DFT results

anti-NiAs-type NbN by DFT-PBEsol => mean density of states in a window of roughly ±0.2 eV centred on EF 0.205 states/eV per atom, mean Fermi speed 4.605 10⁵ m/s
VSiC2(11-20) surface in P3m1, 6.3 Å slab by DFT (r2SCAN) => mean density of states in a window of roughly ±0.2 eV centred on EF 0.381 states/eV per atom
Ni-Ir compound NiIr in P4/mmm, (110) surface plane, 15.1 Å slab by DFT-PBE => mean density of states in a window of roughly ±0.2 eV centred on EF 1.490 states/eV per atom
TiH2 (titanium hydride), (111)-oriented slab, ~8 Å thick by optB86b-vdW => mean density of states in a window of roughly ±0.2 eV centred on EF 0.761 states/eV per atom
Li-Zn compound LiZn in Pm-3m, (110) surface plane, 10.7 Å slab by DFT-PBEsol => mean density of states in a window of roughly ±0.2 eV centred on EF 0.375 states/eV per atom
HfTi5N6 (hafnium titanium nitride) in C2/m, (100) surface plane, 13.6 Å slab by optB88-vdW => mean density of states in a window of roughly ±0.2 eV centred on EF 0.422 states/eV per atom
PtBi2 in I4/mmm, (100) surface, 10.2 Å film by DFT-PBE => mean density of states in a window of roughly ±0.2 eV centred on EF 0.280 states/eV per atom
Si2CGe(11-20) surface in R3m, 10.0 Å slab by DFT (LDA) => mean density of states in a window of roughly ±0.2 eV centred on EF 0.319 states/eV per atom
MoReS4 (molybdenum rhenium sulfide) in Pmma, two-dimensional crystal, number of layers: 1 by PBE+D3(BJ) => mean density of states in a window of roughly ±0.2 eV centred on EF 0.510 states/eV per atom
Mg-Zr-Ti-Bi compound MgZr2TiBi2 in Immm, (100) surface plane, 4.2 Å slab by DFT-PBE => mean density of states in a window of roughly ±0.2 eV centred on EF 1.223 states/eV per atom
NiSi (nickel silicide), (001)-oriented slab, approx. thickness 14 Å, Pt instead of the outermost Ni by DFT-PBEsol => mean density of states in a window of roughly ±0.2 eV centred on EF 0.333 states/eV per atom
Ti-Nb-Ru compound TiNbRu2 in Fm-3m, (110) surface plane, 4.4 Å slab by DFT (r2SCAN) (remark: doubtful) => mean density of states in a window of roughly ±0.2 eV centred on EF 0.777 states/eV per atom